First-principles data

HSE06 on r²SCAN geometries gives the nearest metal to an H on metal at an O vacancy holding two H (charge 0) in amorphous gallium zinc oxide with an atomic Ga:Zn ratio of 1:1 (remark: such values missed their lab check; a learned potential made the glass; some sites include a lasting rearrangement of the glass) a mean abs(C_Q) of ⁶⁷Zn for 7 sites with Zn as that atom of 20.1 MHz, a ⁶⁷Zn NMR quadrupolar coupling magnitude abs(C_Q), lowest of 7 Zn sites of 11.5 MHz, a ⁶⁷Zn NMR quadrupolar coupling magnitude abs(C_Q), highest of 7 Zn sites of 31.5 MHz, a 1σ dispersion in the magnitude of C_Q (e²qQ/h) for ⁶⁷Zn over 7 zinc sites of 6.2 MHz, a ⁷¹Ga QCC magnitude (C_Q), avg. of 9 sites where the metal is Ga of 20.5 MHz and a ⁷¹Ga nuclear quadrupole coupling constant C_Q (smallest absolute value, 9 sites with Ga in that position) of 9.2 MHz.

r²SCAN predicts that the metal atom (of those within 4 Å) whose 1s level changes most at an O vacancy (charge +2) in amorphous indium gallium zinc oxide with an atomic ratio of In:Ga:Zn = 1:1:2 (remark: such values missed their lab check; a learned potential made the glass; some sites include a lasting rearrangement of the glass) has a mean abs(C_Q) of ⁶⁷Zn for 22 sites with Zn as that atom of 48.3 MHz, a ⁶⁷Zn NMR quadrupolar coupling magnitude abs(C_Q), lowest of 22 Zn sites of 15.4 MHz, a ⁶⁷Zn NMR quadrupolar coupling magnitude abs(C_Q), highest of 22 Zn sites of 61.5 MHz, a 1σ dispersion in the magnitude of C_Q (e²qQ/h) for ⁶⁷Zn over 22 zinc sites of 10.7 MHz, an average absolute quadrupolar coupling constant C_Q of Zn-67, 18 sites bonded to 3 O of 52.3 MHz and an average absolute quadrupolar coupling constant C_Q of Zn-67, 3 sites bonded to 4 O of 34.9 MHz.

HSE06 on r²SCAN geometries predicts that the metal atom (of those within 4 Å) whose 1s level changes most at interstitial H (charge +1) in amorphous InGaZnO4 of low density (4.75 g/cm³) (remark: such values missed their lab check; a learned potential made the glass; some sites aren't minima in HSE06; some sites include a lasting rearrangement of the glass) has a mean abs(C_Q) of ⁶⁷Zn for 12 sites with Zn as that atom of 36.9 MHz, a ⁶⁷Zn NMR quadrupolar coupling magnitude abs(C_Q), lowest of 12 Zn sites of 9.7 MHz, a ⁶⁷Zn NMR quadrupolar coupling magnitude abs(C_Q), highest of 12 Zn sites of 56.6 MHz, a 1σ dispersion in the magnitude of C_Q (e²qQ/h) for ⁶⁷Zn over 12 zinc sites of 16.9 MHz and an average absolute quadrupolar coupling constant C_Q of Zn-67, 5 sites bonded to 3 O of 51.0 MHz.

HSE06 on r²SCAN geometries predicts that the nearest metal to an H on metal at interstitial H (charge -1) in amorphous indium gallium zinc oxide with an atomic ratio of In:Ga:Zn = 3:2:1 (remark: such values missed their lab check; a learned potential made the glass; some sites include a lasting rearrangement of the glass; most sites probably have a lower form) has a mean abs(C_Q) of ⁶⁷Zn for 7 sites with Zn as that atom of 15.8 MHz, a ⁶⁷Zn NMR quadrupolar coupling magnitude abs(C_Q), lowest of 7 Zn sites of 6.3 MHz, a ⁶⁷Zn NMR quadrupolar coupling magnitude abs(C_Q), highest of 7 Zn sites of 26.3 MHz, a 1σ dispersion in the magnitude of C_Q (e²qQ/h) for ⁶⁷Zn over 7 zinc sites of 8.0 MHz, a ⁷¹Ga QCC magnitude (C_Q), avg. of 9 sites where the metal is Ga of 21.7 MHz and a ⁷¹Ga nuclear quadrupole coupling constant C_Q (smallest absolute value, 9 sites with Ga in that position) of 12.1 MHz.